Computed values

According to PBEsol+DMFT, Y2CoRu3P4 (space group C222, no. 21) ((001) in-plane biaxial strain of +1%) has a largest lasting moment of a d shell in the paramagnet of 0.345 μB, a largest instantaneous moment of a d shell of 1.446 μB and a mass enhancement of the quasiparticles of 1.319.

According to PBEsol+DMFT, ScTiMn4 (space group F-43m, no. 216) (under biaxial strain of -3% in the (111) plane, other dimensions fixed) has a largest lasting moment of a d shell in the paramagnet of 0.539 μB, a largest instantaneous moment of a d shell of 2.047 μB and a mass enhancement of the quasiparticles of 1.489.

At the PBEsol+DMFT level, Ti3Co2Cu (space group P4/mmm, no. 123) ((001) in-plane biaxial strain of -1.5%) shows a largest lasting moment of a d shell in the paramagnet of 0.423 μB, a largest instantaneous moment of a d shell of 1.657 μB and a mass enhancement of the quasiparticles of 1.482.

According to PBEsol+DMFT, molybdenum trichloride (space group R-3c, no. 167) has a largest lasting moment of a d shell in the paramagnet of 2.793 μB and a largest instantaneous moment of a d shell of 2.989 μB.

At the PBEsol+DMFT level, AuPdSn (space group F-43m, no. 216) shows a largest lasting moment of a d shell in the paramagnet of 0.018 μB, a largest instantaneous moment of a d shell of 0.667 μB and a mass enhancement of the quasiparticles of 1.018.

At the PBEsol+DMFT level, MgZrRhAl (space group F-43m, no. 216) shows a largest lasting moment of a d shell in the paramagnet of 0.000 μB and a largest instantaneous moment of a d shell of 1.201 μB.

According to PBEsol+DMFT, Fe3GaSi2 (space group P6/mmm, no. 191) (under biaxial strain of +1.6% in the (0001) plane, other dimensions fixed) has a largest lasting moment of a d shell in the paramagnet of 1.121 μB, a largest instantaneous moment of a d shell of 1.958 μB and a mass enhancement of the quasiparticles of 2.873.

According to PBEsol+DMFT, Sr2IrPdN2 (space group Pmmm, no. 47) has a largest lasting moment of a d shell in the paramagnet of 0.067 μB, a largest instantaneous moment of a d shell of 0.743 μB and a mass enhancement of the quasiparticles of 1.030.

According to PBEsol+DMFT, ZrNiAgAl (space group P-3m1) has a largest lasting moment of a d shell in the paramagnet of 0.063 μB, a largest instantaneous moment of a d shell of 1.029 μB and a mass enhancement of the quasiparticles of 1.095.

According to PBEsol+DMFT, anti-NiAs-type niobium nitride has a largest lasting moment of a d shell in the paramagnet of 0.071 μB, a largest instantaneous moment of a d shell of 1.565 μB and a mass enhancement of the quasiparticles of 1.074.

At the PBEsol+DMFT level, NbAuAl (space group Cmcm, no. 63) shows a largest lasting moment of a d shell in the paramagnet of 0.241 μB, a largest instantaneous moment of a d shell of 1.796 μB and a mass enhancement of the quasiparticles of 1.194.

According to PBEsol+DMFT, dicobalt silicide (space group P-62m, no. 189) has a largest lasting moment of a d shell in the paramagnet of 0.399 μB, a largest instantaneous moment of a d shell of 1.449 μB and a mass enhancement of the quasiparticles of 1.745.